Computed values

Mg4NiO5 (space group C2/m), (100) surface, 8.6 Å film by DFT (r2SCAN) (remark: doubtful) => work function Φ 4.18 eV
CuBiO3 (100) (space group Pnma), 6.6 Å film by DFT-PBEsol => work function Φ 5.51 eV